Within HSEsol, Si_B (site 1 of 2) in InAl3B2As6 in P1, #1 (1 in 4) (remark: doubtful) is found to have a total spin magnetic moment of the cell of 0.000 Bohr magnetons and a highest spin magnetic moment among all atomic sites of 0.000 Bohr magnetons. Rb3LuF6(010) surface in C2/m, #12 (6.6 Å film) was studied in rev-vdW-DF2, where its IP equals 6.10 eV.